DFT results

Task: estimate the DFT (r2SCAN) result for a near-interface N–H complex (N on the Si site) in Si<sub>2</sub>N<sub>2</sub>O/Si(001) (3.9 Å from interface 1 on the Si side) (remark: one site in one model; includes a wider rearrangement of the stack; not checked against measurements).
Answer: energy released on capture of an interstitial H atom from 8.4 Å inside the Si (E<sub>C</sub> − E<sub>F</sub> = 0 in Si) 2.71 eV